DFT results

compound & symmetry & system & method & remark & result \\
\hline
SiH2N(CH3)2(ads) → N(CH3)2(ads) + SiH2(ads) on C54-phase TiSi2(111) with Si termination & - & - & r²SCAN+rVV10//rev-vdW-DF2 & not checked against measurements & reaction energy (each species adsorbed separately) 0.22 eV \\
reaction RhCp(CO)2* → Rh(CO)2* + (Cp)* on Rh(111) precovered with 3.8 NH per nm² & - & slab area 1.57 × 10⁻¹⁴ cm² per cell & rev-vdW-DF2 & this method missed its lab check on clean surfaces' barriers; DFT didn't follow the whole path; the clean surface's value is doubtful; it binds differently on the clean surface & energy of the transition state less that on the clean surface, both relative to the gas 0.34 eV \\
non-crystalline In–Ga–Zn oxide with [In]:[Ga]:[Zn] = 4:2:3 & - & O atom (neighbours In at 2.11 Å (which has 5 O), In at 2.14 Å (6 O), In at 2.18 Å (5 O); 2.56 Å from the defect) at an O vacancy (charge +2; the missing O was bonded to 1 In, 2 Ga and 1 Zn; nearest metals In at 2.2 Å, Ga at 2.2 Å, Ga at 2.4 Å, Zn at 3.1 Å and Ga at 3.2 Å), spectral broadening 1 eV, measured ZnO peak used as the energy calibration standard & r²SCAN with half a core hole & such values missed their lab check; a learned potential made the glass; the structure isn't a minimum in HSE06 & onset of the O K-edge absorption (where the cross-section reaches 0.25 Mb) 531.21 eV; centroid of the O K-edge absorption (over 528 to 548 eV) 537.99 eV; peak energy of the O K-edge absorption (1st of 2 peaks) 533.1 eV; peak energy of the O K-edge absorption (2nd of 2 peaks) 538.0 eV \\
gaseous ZrCl2(NEt2) & - & name: dichloro(diethylamido)zirconium & ωB97M-V//ωB97X-D3(BJ) & - & Zr 4d share of the extra electron's orbital in the relaxed anion 62 %; Zr 5s share of the extra electron's orbital in the relaxed anion 34 %; root-mean-square radius of the extra electron's orbital in the relaxed anion 2.0 Å \\
homogeneous gas reaction IrH(CO)4 + OH → Ir(CO)4 + H2O (abstraction route) & - & - & PW6B95-D3(BJ)//ωB97X-D3(BJ) & the same calculation in ωB97M-V missed its lab check on transition metals' reaction enthalpies; strong spin-orbit coupling is left out & reaction enthalpy at 298 K -192.8 kJ/mol \\
Ni(CO)4* fragmentation step giving Ni(CO)3* + CO* on a NiAl(110) slab with an Al/Ni mixed termination & - & - & rev-vdW-DF2 & this method puts whole depositions too far uphill & reaction energy (each species adsorbed separately) -1.61 eV \\
an extra Ru atom in amorphous Ta40W35Si25 & - & relaxed from the largest voids, mean over sites & RPBE on r²SCAN geometries & not checked against measurements; a learned potential made the glass; the glass settled further at some sites & solution energy (against bulk Ru) -0.02 eV \\
gas-phase reaction TaCl4(OSiMe3) → TaCl4 + OSiMe3 & - & - & CCSD(T)//PBE0-D3(BJ) & not checked against measurements & bond dissociation enthalpy at 298 K 480.9 kJ/mol \\
CsCl-type RuAl & - & point defect Si_{Ru} & PBEsol & not checked against measurements & isotropic principal value of the elastic dipole (positive if it expands the crystal) 1.9 eV \\
Rh2Al9 & P21/c & relaxed using the r2SCAN functional, a the shortest axis and c the longest & LAK + Boltzmann transport with a constant relaxation time & the same calculation in r2SCAN missed its lab check on Hall coefficients for a constant mean free path & ordinary weak-field Hall coefficient at 295 K (negative if electron-like) (averaged over directions) 2.60 ×10⁻¹⁰ m³/C \\
Be + Mg system (two neutral atoms in free space) & - & collision treated classically, repulsive wall only, lowest state found, as a function of relative translational energy & scalar-relativistic CCSD(T) & not checked against measurements; less sure, as one determinant describes the pair poorly & momentum-transfer cross section (at 100 eV) 1.47 Å²; momentum-transfer cross section (at 300 eV) 0.703 Å²; momentum-transfer cross section (at 1000 eV) 0.245 Å²; momentum-transfer cross section (at 3000 eV) 0.0763 Å² \\
gas-phase reaction GeCl4 → GeCl3 + Cl & - & - & ωB97M-V//PBE0-D3(BJ) & - & bond dissociation enthalpy at 298 K 367.5 kJ/mol; Gibbs energy of reaction at 298 K and 1 bar 322 kJ/mol; Gibbs energy of reaction at 500 K and 1 bar 291 kJ/mol; Gibbs energy of reaction at 700 K and 1 bar 260 kJ/mol \\
gaseous Si(CF3) & - & name: (trifluoromethyl)silicon & ωB97X-D3(BJ) & - & Hirshfeld charge on the Si atom 0.21 e; Hirshfeld charge on the trifluoromethyl ligand -0.21 e; Hirshfeld spin population on the Si atom 0.90; Hirshfeld spin population on the trifluoromethyl ligand 0.10 \\
cubic Sc2O3 & Ia-3 & F on O's site next to interstitial H, in its lowest form at each charge & DD-r²SCAN & the pair may not be bound; not checked against measurements & transition level above valence band (+2/0) 4.00 eV; pressure coefficient of the transition level's height above the valence band (+2/0) 0 meV/GPa; pressure coefficient of the transition level's depth below the conduction band (+2/0) 8 meV/GPa \\
gaseous Sn(NH2)4 & - & - & PBE0-D3(BJ) & - & dipole moment 0.00 D; HOMO energy -6.98 eV; calculated HOMO-LUMO gap 6.14 eV; zero-point energy 267.0 kJ/mol; standard entropy at 298 K 386 J/(mol K); harmonic wavenumber of the strongest infrared band 524 cm-1 \\
cubic AlSb & - & point defect Hf_{Al} & HSE06 & this method missed its lab check on levels & zero phonon line (hole capture at charge 0) 1.06 eV; relaxation energy (hole capture at charge 0) 0.09 eV; emission peak if radiative (hole capture at charge 0) 0.97 eV; emission width at 300 K (hole capture at charge 0) 0.16 eV \\
low-density amorphous InGaZnO4 (5.53 g/cm³) & - & O atom (bonded to 1 In and 2 Ga at 1.85 to 2.16 Å), undefected host, quenched structure no. 2 & r²SCAN with semicore states & such values missed their lab check; a learned potential made the glass & quadrupole coupling C_Q of ¹⁷O 4.17 MHz \\
gas-phase electron-impact dissociative ionization e + CF2Br2 → CF2Br⁺ + Br + 2e & - & - & CCSD(T)//ωB97X-D3(BJ) & - & thermochemical threshold energy at 0 K 11.08 eV \\
the Lu vacancy on Al-terminated C15 Al2Lu(111) & - & ideal cut, lowest-energy termination & r2SCAN & not checked against measurements & effective formation energy (against the bulk, stoichiometric crystal at 300 °C) 2.68 eV \\
the gas-phase reaction GaH3 → GaH + H2 & - & - & r²SCAN-D4//PBE0-D3(BJ) & not checked against measurements & activation enthalpy at 298 K (one step) 217.4 kJ/mol \\
the gas-phase ligand exchange TaCl5 + Al(N(CH3)2)3 → Ta(N(CH3)2)Cl4 + Al(N(CH3)2)2Cl & - & - & r²SCAN-D4//ωB97X-D3(BJ) & not checked against measurements & reaction enthalpy at 298 K -73.9 kJ/mol \\
reaction Ru(chd)(CO)3* → Ru(CO)3* + chd* on Ru(10-15) & - & chd: 1,3-cyclohexadiene & harmonic transition-state theory on rev-vdW-DF2 & this method missed its lab check on barriers; it probably has a faster way to split; DFT didn't follow the whole path & log10 of the forward rate constant in s⁻¹ (200 °C) 5.8; log10 of the forward rate constant in s⁻¹ (300 °C) 7.2; log10 of the forward rate constant in s⁻¹ (400 °C) 8.1; log10 of the backward rate constant in s⁻¹ (300 °C, per site at unit coverages) -10.1; log10 of the reaction probability per collision from the gas (300 °C) 0.0 \\
amorphous In-Ga-Zn oxide (In:Ga:Zn = 1:3:6) & - & Zn atom (bonded to 4 O; 3.39 Å from the defect) at an O vacancy (charge 0; the missing O was bonded to 1 Ga and 3 Zn; nearest metals Zn at 1.5 Å, Ga at 1.5 Å, Zn at 2.0 Å, Zn at 2.3 Å and Zn at 3.4 Å) & r2SCAN & not checked against measurements; a learned potential made the glass; with the core hole its sign may differ & initial-state Zn 1s binding-energy shift (relative to its element's mean in the defect-free film) -0.03 eV; initial-state Zn 1s binding-energy shift (relative to the same atom without the defect) 0.07 eV \\
glassy Ga2O3 & - & one He atom, lowest-energy site in one cell, centered 2.43 Å from the nearest atom of the pristine glass, shortest contact He–O 2.50 Å & rev-vdW-DF2 on r²SCAN+rVV10 geometries & not checked against measurements; a learned potential made the glass & solution energy (from the free gas, negative if bound) 0.16 eV \\